Ni10As2TeSe3 in #38 by rev-vdW-DF2 => density of states within about 0.4 eV of the Fermi level 0.783 states/eV per atom, energy of mixing from Ni5AsTe2 and Ni5AsSe2 in the I4/mmm structure -0.074 meV/atom
ZrHf4Se6Te4 in #156, antimony atom occupying a tellurium lattice site (site 2 of 4), 1 in 12 by HISS => density of states within about 0.4 eV of the Fermi level 0.088 states/eV per atom
NbO (niobium(II) oxide) in #221, rhodium atom occupying a niobium lattice site, 1 in 12 by r²SCAN => substitution energy 2.65 eV
Ti2Au in I4/mmm, (001) surface, 11.1 Å film by GGA-PBEsol => surface energy 2.91 J/m2
rubidium strontium antimonide (RbSrSb) in #129, (101) slab, 9.3 Å film by TM => ionization energy 2.77 eV
Rh2TbB2C in #139 by GGA-PBEsol => lattice constant a 3.754 Å, lattice constant c 10.23 Å, density 9.176 g/cm³, mean distance to the nearest neighbour 1.909 Å, shortest distance between two atoms 1.495 Å
barium strontium manganese oxide (BaSrMn2O5) in #123, zinc atom occupying a manganese lattice site, 1 in 8 by GGA-PBEsol (remark: not the ground state) => density of states within about 0.4 eV of the Fermi level 0.209 states/eV per atom, spin polarisation near the Fermi level 47.74 %, net spin moment of the cell 26.89 μB, largest spin moment on one atom 3.207 μB
Ta2Ru intermetallic in #164, niobium atom occupying a tantalum lattice site (next to 5 Ru and 3 Ta), 1 in 24 by r²SCAN => lattice constant a 4.525 Å, lattice constant c 5.521 Å, mean distance from the doped site to its 8 nearest neighbours 2.774 Å, change in volume per atom 0.039 %
copper zinc bromide (Cu2ZnBr4) in #121 by GGA-PBEsol => elastic Debye temperature 173.3 K
In5Ga3 intermetallic in #69 by GGA-PBEsol => transverse speed of sound in a polycrystal 1.081 km/s, elastic Debye temperature 128.8 K
yttrium scandium aluminum nitride (YSc5AlN7) in #8, neutral scandium vacancy (site 3 of 5), 42-atom cell by HISS (remark: doubtful: the moment doesn't fit the electron count, so bands are partly filled on this k-mesh) => calculated widest gap near the Fermi level 1.235 eV, calculated gap between filled and empty levels 0.000 eV, net spin moment of the cell 2.25 μB, largest spin moment on one atom 0.746 μB
La2PtNiZn4 intermetallic in #38 by r²SCAN+rVV10 => volume 19.1 Å³/atom
Ni3Cu in Cmmm, neutral Ni vacancy (next to 4 Cu and 8 Ni), 32-atom cell by GGA-PBEsol => mean outward shift of the defect site's first shell of neighbours -0.022 Å, largest shift of a host atom 0.047 Å
Hf6RuAl2 in P-62m, neutral Al vacancy, 27-atom cell by r²SCAN => density of states within about 0.4 eV of the Fermi level 0.945 states/eV per atom
SrAg4Zn intermetallic in #187 by r²SCAN => density of states within about 0.4 eV of the Fermi level 0.359 states/eV per atom, shear modulus (Hill average) 25.40 GPa, Young's modulus (Hill average) 67.91 GPa, elastic constant C11 100.1 GPa, elastic constant C12 43.78 GPa, elastic constant C13 56.31 GPa
Sn3AlZn4SrBa in #24 by r²SCAN => energy of mixing from Ba2Zn4AlSn3 and Sr2Zn4AlSn3 in the P-4m2 structure 3.650 meV/atom
titanium vanadium silicide (TiVSi4) in #12 by SevenNet-l3i5 (machine-learned potential) => bulk modulus 139 GPa
Cu2GeSe3 in Cmc21, (100) surface, 11.7 Å film by PBEsol+D3(BJ) (remark: doubtful: it includes the strain energy of another functional's geometry) => surface energy 0.59 J/m2
zirconium cobalt phosphide (ZrCo2P2) in #164 by GGA-PBEsol => volume 13.7 Å³/atom
Au7Ag5 intermetallic in #12, lead atom occupying a silver lattice site (next to 5 Ag and 7 Au), 1 in 15 by r²SCAN => lattice constant a 5.088 Å, lattice constant b 8.782 Å, lattice constant c 9.637 Å, mean distance from the doped site to its 12 nearest neighbours 2.983 Å, change in volume per atom 1.665 %
TaPt8 intermetallic in #139, (001) slab, 7.8 Å film by PET-OMat-S (machine-learned potential) => surface energy 2.15 J/m2
Hf5In2 intermetallic in #12 by HSE12s => density of states within about 0.2 eV of the Fermi level 0.726 states/eV per atom
yttrium scandium nitride (Y2Sc5N7) in #12 by GGA-PBEsol => volume 12.1 Å³/atom
Ni2Cu in I41/amd by vdW-DF2 (remark: doubtful: it includes the strain energy of another functional's geometry) => energy of formation 0.13 eV/atom
Ti5Te4 in I4/m, Gd substituting for Ti (12-fold site), 1 in 15 by MACE-MPA-0 (machine-learned potential) => substitution energy 0.88 eV
CrAgCuCs2Te4 in #8 by r²SCAN+rVV10 => density of states within about 0.4 eV of the Fermi level 0.375 states/eV per atom, spin polarisation near the Fermi level 13.02 %, largest spin moment on one atom 3.334 μB, energy of mixing from Cs2Cu2CrTe4 and Cs2Ag2CrTe4 in the C2/m structure 12.64 meV/atom
Ag2BC11F10 in #8, middle pair by HSE06+D3(BJ) => calculated widest gap near the Fermi level 1.540 eV, calculated gap between filled and empty levels 1.209 eV, net spin moment of the cell 2 μB, largest spin moment on one atom 0.206 μB
hafnium titanium tantalum nitride (Hf2TiTaN) in #123, neutral hafnium vacancy, 40-atom cell, from the pure elements by r²SCAN+SOC => defect formation energy 4.43 eV
Sb4SiSe2S6 in #160 by GGA-PBEsol => onset of strong absorption (10 per μm) 1.647 eV, reflectance at 589 nm 40.93 %, refractive index at 589 nm 4.417, extinction coefficient at 589 nm 0.753, refractive index at 193 nm 1.260, extinction coefficient at 193 nm 1.842
Al2Ga3BAs6 in #156, mercury atom occupying an aluminum lattice site (site 1 of 2), 1 in 6 by GGA-PBEsol => substitution energy 1.74 eV
Fe2RuNi2Cu intermetallic in #5 by HSEsol => density of states within about 0.4 eV of the Fermi level 0.435 states/eV per atom, spin polarisation near the Fermi level -16.69 %, largest spin moment on one atom 3.364 μB
Hf2TiNbSi8 in C222, neutral Hf-on-Si antisite (next to 3 Hf, 1 Nb, 9 Si and 1 Ti), 36-atom cell by r²SCAN => mean outward shift of the defect site's first shell of neighbours 0.027 Å, largest shift of a host atom 0.204 Å